crystal, space group, theory, average distance from the Fe site to its 2 nearest neighbors [angstrom]
BaFeSO, No. 11, hybrid DFT (HSE06), 1.914